First-principles data

Crystal, System, Functional, Remark, Result
gaseous Si(SiCl3)Cl, name: chloro(trichlorosilyl)silicon, r2SCAN-D4//ωB97X-D3(BJ), not checked against measurements, vertical electron affinity (VEA) 2.12 eV; adiabatic electron affinity 2.52 eV; anion VDE 2.79 eV
gaseous SiS, name: silicon monosulfide, B2GP-PLYP-D3(BJ)//ωB97X-D3(BJ), not checked against measurements, vertical electron affinity (VEA) 0.31 eV; adiabatic electron affinity 0.48 eV; anion VDE 0.54 eV
gaseous Mo(O2CH)2, name: bis(formato)molybdenum, B2GP-PLYP-D3(BJ)//ωB97X-D3(BJ), not checked against measurements; spin-contaminated, vertical electron affinity (VEA) 0.18 eV
gaseous BClBr2, name: dibromochloroborane, CCSD(T)//ωB97X-D3(BJ), not checked against measurements, vertical electron affinity (VEA) 0.11 eV; adiabatic electron affinity 0.79 eV; anion VDE 1.86 eV